Computed values

At the r²SCAN+rVV10 level, the band of the symmetric Si-N stretch of NH bonded to two Si (one mode per cell) on amorphous Si2N2O slab bearing 1.7 NH2, 3.4 OH and 3.4 NH per square nanometer of surface (1.2 nm² cell) (remark: one small patch, and a learned potential made the glass; less sure, as it couples to atoms that were held) shows a share of the named motion in the band of 37 %.
According to DFT-r2SCAN, an O atom (bonded to 2 In and 2 Ga; 3.09 Å from the defect) at an O vacancy (charge 0; the missing O was bonded to 3 In and 1 Zn; nearest metals In at 1.8 Å, In at 2.0 Å, Zn at 2.1 Å, In at 2.6 Å and Ga at 3.3 Å) in amorphous indium gallium zinc oxide with an atomic ratio of In:Ga:Zn = 2:1:1 (remark: not checked against measurements; a learned potential made the glass; with the core hole its sign may differ) has an initial-state O 1s binding-energy shift (relative to its element's mean in the defect-free film) of -0.17 eV and an initial-state O 1s binding-energy shift (relative to the same atom without the defect) of 0.09 eV.
According to PBE0-D3(BJ)//ωB97X-D3(BJ), the gas-phase dissociative ionization e⁻ + BMe → B + CH3⁺ + 2 e⁻ (remark: not checked against measurements) has a thermochemical threshold energy at 0 K of 13.91 eV.
At the PBEsol on r²SCAN+rVV10 geometries level, w-Al0.750Sc0.250N with a 180° domain wall on (11-20) (the armchair inversion boundary, one random arrangement of 240 sites) (remark: not checked against measurements) shows a wall energy of 230 mJ/m² and a mean barrier for the wall to move one step, held flat of 178 mJ/m².
At the r²SCAN+rVV10 with HSE06 band edges level, Cd-site Mo (MoCd) in wurtzite CdSe (P63mc, #186) (remark: a further charge may be stable) shows a highest stable charge of 2 e and a lowest stable charge of 0.00 e.
At the DFT-r2SCAN level, substitutional W on Al sites at the (112)[1-10] symmetric tilt grain boundary of θ-phase CuAl2 (substituting on the most compressed Al site, one solute atom per 0.83 nm²) (remark: not checked against measurements) shows a segregation energy from a substitutional site in bulk CuAl2 (negative if bound) of 0.16 eV.
At the LDA on r²SCAN+rVV10 geometries level, an unsupported 6-cation-layer ZrO2 (100) slab cleaved from the monoclinic P21/c phase (1×2 cell, bare) (remark: not checked against measurements) shows a surface energy (mean of both faces) of 1.82 J/m², an energy relative to the bulk monoclinic (P21/c) phase of 523.3 meV per cation and a magnitude of the difference between its faces' vacuum levels of 0.00 eV.
At the HSE06 ΔSCF on r²SCAN+rVV10 geometries level, an In atom (in C2H6In; bonded to 2 C, and to O of the surface) of reacted InMe3 (split into C2H6In (on O) and CH3 (on Si)) on amorphous SiO2 with a surface Si-CH3 density of 4.1 nm⁻² (coverage 0.69 per nm²) (remark: its lab check passed, but had no case like this; one small patch, and a learned potential made the glass; its calibration, in a metal, may not carry over; other products may be lower) shows a core-level In 3d5/2 binding energy (from the vacuum level of the adsorbate-free surface, calibrated to one measured line) of 450.58 eV.